Simulation summary

At the r²SCAN+U and HSE06 level, tetragonal CrBaF<sub>4</sub> in I4/mcm shows a total (electronic + ionic) dielectric constant of 6.8.